DFT results

## MgYSc [P4/nmm], (001) surface, 13.8 Å film
PBEsol results
density of states within about 0.2 eV of the Fermi energy: 2.036 states/eV per atom

## Co1 Pd1 Pt2 [P4/mmm]
EAM (force field) results
elastic tensor component C44: 86.81 GPa
VRH Poisson's ratio: 0.382
vL (polycrystal): 4.497 km s⁻¹
vt (polycrystal): 1.965 km s⁻¹
Debye temperature from elastic constants: 275.3 K

## Co5 V1 [Cmmm], (0 1 0)-oriented surface, 10.5 Å film
PBEsol results
remark: doubtful
surface energy per unit area: 3.06 J/m^2

## Cu1 Sb2 Sn1 [I-42d]
r²SCAN+SOC results
density of states within about 0.2 eV of the Fermi energy: 0.492 states/eV per atom

## θ-CuGa2, (0 0 1)-oriented surface, 17.3 Å film
LDA results
density of states within about 0.2 eV of the Fermi energy: 0.368 states/eV per atom

## Bi1 N1 Sr2 Zn1 [P2_1/m], (0 1 0)-oriented surface, 8.4 Å film
r²SCAN+D3(BJ)-ATM results
ionization potential: 3.61 eV

## BeZnGe2As4 [I-4], (100) surface, 11.0 Å film
HISS results
ionization potential: 5.66 eV

## In2 Nb1 S6 Ta2 [C2], neutral interstitial S, 33-atom cell, from the pure elements
PBEsol results
formation energy: 0.49 eV

## Cl1 Li1 [P4_2/mnm]
LDA results
remark: doubtful: it includes the strain energy of another functional's geometry
ΔEf: -1.97 eV/atom
experiment: Cl1 Li1 (cubic, Fm-3m): formation enthalpy -408.8 kJ/mol (298 K)

## W5Cr3N8 [P3m1]
PBEsol+DMFT results
maximum dynamically screened moment of a d shell in the paramagnetic state: 1.928 Bohr magnetons
maximum instantaneous local moment of a d shell: 2.487 Bohr magnetons

## Mg1 Ni1 O2 [Pmmm], Ni-site Cu, 1 in 8
r2SCAN results
lattice parameter a: 2.966 Å
cell parameter along the b axis: 2.969 Å
c lattice constant: 4.149 Å
⟨dNN⟩ (dopant site, 6-fold coordination): 2.112 Å
relative change in volume per atom: 0.283 %

## Sc2InAl2N5 [Imm2]
r²SCAN+D3(BJ)-ATM results
reciprocal of the direction-averaged inverse hole effective mass: 0.522 m_e

## Ca3 Pd2 [P4/mbm], neutral Ca monovacancy (6-fold site), 30-atom cell, Ca-rich
HSE06 results
remark: doubtful: it includes the strain energy of another functional's geometry
formation energy: 2.36 eV

## Au1 Pt3 [Pmmm], (1 1 0)-oriented surface, 4.6 Å film
PBEsol results
surface energy per unit area: 1.67 J/m^2

## 15R-ZnS [R3m], Zn-site Bi (site 4 of 5), 1 in 15
r2SCAN results
lattice parameter a: 3.855 Å
c lattice constant: 47.42 Å
⟨dNN⟩ (dopant site, 4-fold coordination): 2.778 Å
relative change in volume per atom: 3.703 %

## Al2 Sc3 Zn4 [C2/m], (0 0 1)-oriented surface, 14.5 Å film
LDA results
workfunction: 3.39 eV

## Ca1 Mg1 Y2, (110)-oriented film, about 8 Å thick (on the ordered crystal's own axes), with Ba for the outermost Ca
PBEsol results
theoretical energy band gap: 0.00 eV

## P1 S3 Sn1 [R-3], 2D form, 3 layers
rev-vdW-DF2 results
electron affinity (EA): 4.31 eV

## Au1 Ca2 Ge4 Ir3 [P-4m2], neutral Au monovacancy, 40-atom cell, from the pure elements
PET-MAD-S 1.6 (machine-learned potential) results
formation energy: 0.15 eV

## Cu2 In1 Pd1 [P4/mmm]
TM results
density of states within about 0.4 eV of the Fermi energy: 0.369 states/eV per atom

## As2 Ga3 P1, (010)-oriented film, about 10 Å thick ({10-10} on the underlying hexagonal axes)
r2SCAN results
ionization potential: 5.12 eV

## Ge2 Y3 [P4/mbm], (1 0 1)-oriented surface, 7.3 Å film
vdW-DF3-opt1 results
density of states within about 0.2 eV of the Fermi energy: 1.001 states/eV per atom

## Y8In3GaO2 [Pm]
r2SCAN results
theoretical energy band gap: 0.00 eV

## ordered ZrPdCuGa0.5Al0.5 [P-4m2]
r2SCAN results
theoretical energy band gap: 0.00 eV